Calculated properties

[PBEsol] TiPtO4 [I4_1md, no. 109]: formation energy = -1.83 eV/atom
[r²SCAN+D3(BJ)-ATM+SOC] YAgS2 [C2/m, no. 12] (remark: doubtful: it includes the strain energy of another functional's geometry): formation energy = -1.62 eV/atom
[rVV10] TaMoS3Te [P2/m, no. 10], isolated sheet, 1-layer-thick film: formation energy = -0.72 eV/atom
[r²SCAN+SOC] In7P2As2Sb3 [R3m]: formation energy = -0.28 eV/atom